DFT results

In experiments on InSe (hexagonal, P63/mmc) at ambient pressure, the density is 5.55 g/cm³. In experiments on InSe (β, P63/mmc) at ambient pressure, a = 4, c = 16.62 Å (exfoliated flakes, X-ray diffraction).
Q: What does PBE+D3(BJ) give for beta-InSe (at 0.5 GPa)?
A: The lattice constant a is 4.003 Å, the lattice constant c is 16.57 Å, the density is 5.600 g/cm³, the mean distance to the nearest neighbour is 2.648 Å, the shortest distance from Se to its first shell of neighbours is 2.648 Å and the longest distance from Se to its first shell of neighbours is 2.648 Å.

Q: What does DFT-r2SCAN give for Bi2Pt (space group #157) ((0001)-plane biaxial strain: -3%)?
A: The mean in-plane stress, positive in tension is -3.428 GPa.

Task: estimate the DFT (LDA) result for Nb2TaAsO10 (space group #6) (under uniaxial strain of -3% in the [010] direction, other dimensions fixed) (remark: doubtful: the gap is so narrow that the bands may be inverted).
Answer: hole mass (harmonic mean over directions) 1.633 m_e

Experiment gives Pd3Fe (Pm-3m) an ordered moment of 2.73 μB (AuCu3 type, for Fe, literature value, atomic order possibly incomplete).
Q: What does optB88-vdW give for L12 Pd3Fe (space group #221)?
A: The density of states within about 0.2 eV of the Fermi level is 0.877 states/eV per atom, the mean Fermi velocity is 2.770 10⁵ m/s, the spin polarisation near the Fermi level is -52.95 % and the largest spin moment on one atom is 3.349 μB.

Task: estimate the MS2 result for FeTaB (space group #189).
Answer: density of states within about 0.2 eV of the Fermi level 0.645 states/eV per atom

As measured, ZnS (zincblende, F-43m) has a formation enthalpy of -206 kJ/mol (298.15 K).
Q: What does PET-OMat-S (machine-learned potential) give for 18R-ZnS (space group R3m)?
A: The formation energy is -0.82 eV/atom.

Q: What does PET-OMAD-S (machine-learned potential) give for La2NP (space group #166) (+1% (0001) biaxial strain, out-of-plane dimension fixed)?
A: The lowest optical phonon at the zone centre (negative if imaginary) is -91.86 cm⁻¹.

Task: estimate the LDA (VWN) result for TiHfSi2 (space group #26) (under uniaxial strain of +2.4% in the [100] direction, other dimensions fixed).
Answer: density of states within about 0.2 eV of the Fermi level 0.273 states/eV per atom

Task: estimate the DFT-r2SCAN result for Co2NiSi6 (space group P-3m1) (at 12 GPa).
Answer: calculated band gap 0.00 eV

Task: estimate the DFT-PBEsol result for CuGe2 (space group #140) (initially I4/mcm).
Answer: formation energy 0.10 eV/atom

Q: What does DFT-r2SCAN give for Mo2HfN3 (space group #187)?
A: The density of states within about 0.4 eV of the Fermi level is 0.384 states/eV per atom.

Task: estimate the SevenNet-0 (machine-learned potential) result for AsNbO4 (space group #65).
Answer: bulk modulus 129 GPa

When unstrained BN (phase not stated) is measured, the band gap is 6.4 eV (300 K, indirect).
Task: estimate the DFT (LDA) result for w-BN (ε_[1-100] = -2.4%, uniaxial).
Answer: calculated band gap 4.80 eV

Q: What does BLYP give for Sn2LaNaO6 (space group #121)?
A: The formation energy is -2.04 eV/atom.

Q: What does DFT-PBEsol give for Nb3ZrSi4 (space group #6)?
A: The formation energy is -0.72 eV/atom.

Task: estimate the PET-OMat-S (machine-learned potential) result for NbVC2 (space group #166).
Answer: volume 10.2 Å³/atom